PBEsol ΔSCF on r²SCAN+rVV10 geometries gives a surface N atom (bonded to 3 Al, and to Al of the adsorbate; 1.7 Å below the adsorbate-free surface's top heavy atom) beside the adsorbed product of the step N-H* + AlEt3 → N-AlEt2* + C2H6 on NH2/H-terminated AlN(10-10) (one NH2 on each top-layer Al, one H on each top-layer N) (coverage 1.08 per nm²) (remark: its lab check passed, but had no case like this; the product may have lower forms) a core-level N 1s binding energy (from the vacuum level of the adsorbate-free surface, calibrated to one measured line) of 400.95 eV and a core-level N 1s binding-energy shift (relative to the substrate's own line) of 0.01 eV.

ωB97X-D3(BJ) gives gaseous GeH(OMe)⁻ (doublet, anion of: hydrido(methoxo)germanium) a Hirshfeld charge on the Ge atom of -0.39 e, a Hirshfeld charge on the lone H on the central Ge of -0.18 e, a Hirshfeld charge on the methoxo ligand of -0.43 e, a Hirshfeld spin population on the Ge atom of 0.87, a Hirshfeld spin population on the lone H on the central Ge of 0.04 and a Hirshfeld spin population on the methoxo ligand of 0.10.

RPBE//r²SCAN+rVV10 predicts that the reaction aniline → C6H6N* + H* (by C-H scission) on Ru (10-10), bare (0.92 nm² cell) (remark: r2SCAN+rVV10 missed its lab check on barriers; its electronic state is in doubt; r2SCAN+rVV10's magnetism here may be an artefact) has an activation barrier (from the adsorbed state) of 0.35 eV and a transition-state energy (relative to the separated reactants) of -0.41 eV.

RPBE//PBE0-D3(BJ) predicts that the gas-phase reaction AlH2(iPr-amd) → AlH(iPr-amd) + H (iPr-amd: N,N'-diisopropylacetamidinate) (remark: not checked against measurements) has a reaction enthalpy at 298 K of 334.3 kJ/mol.

optB88-vdW//r²SCAN+rVV10 predicts that the reaction Hf(NMe2)4 → C8H23HfN4* + H* (by C-H scission; Hf(NMe2)4 = tetrakis(dimethylamido)hafnium) at a full inhibitor layer of acetic acid (bound by AcOH → C2H3O* + O* + ½ H2; 3.9 per nm²) on Mo (110), bare (1.54 nm² cell) (remark: not checked against measurements; a product has no bond to the surface, and might desorb) has a reaction energy (from the separated reactants to the adsorbed products) of -0.50 eV.

r²SCAN+rVV10 predicts that F substituting for Te in free-standing monolayer 2H-WTe2 (remark: such values missed their lab check) has a transition level above valence band (+1/0) of 0.50 eV, a transition level below conduction band (+1/0) of 0.68 eV, a transition level relative to the vacuum level (+1/0) of -4.38 eV, a transition level above valence band (0/-1) of 1.08 eV, a transition level below conduction band (0/-1) of 0.09 eV and a transition level relative to the vacuum level (0/-1) of -3.79 eV.

transition-state theory on r²SCAN+rVV10 predicts that tetrakis(dimethylamido)hafnium adsorbed on a full inhibitor layer of trimethoxy(propyl)silane (bound by Si(nPr)(OMe)3 + H* → SiC5H13O2* + CH4O; 2.0 per nm²), less one molecule per cell, on native oxide of tungsten, modeled as amorphous WO3 with 4.1 OH per nm² (1.46 nm² cell, gas at 10 Pa) (remark: not checked against measurements; one patch of a glass that a learned potential made; with estimated vibrations) has a log10 of the equilibrium fractional coverage by the intact molecule, ignoring reactions (250 °C) of -5.7.

B2GP-PLYP-D3(BJ)//ωB97X-D3(BJ) gives dissociative electron attachment to gas-phase RuI producing Ru⁻ and I (remark: not checked against measurements; includes a large, rough spin-orbit shift; an atom's spin-orbit lowering may be too small) a thermochemical threshold energy at 0 K of 1.76 eV.